Computed values

Calculations on Ga2TeSSe (space group Cc, #9) with HSE06 hybrid DFT (remark: doubtful: the cell and its end members may not have kept one structure) yield an energy relative to the composition-weighted average of Ga2S2Se and Ga2Te2Se in their I41md forms of -1.102 meV atom⁻¹.

With WC, we obtain for Ga4Te3SSe2 (space group Cm, #8) (remark: doubtful: the cell and its end members may not have kept one structure) an energy relative to the composition-weighted average of Ga2S2Se and Ga2Te2Se in their I41md forms of 4.012 meV atom⁻¹.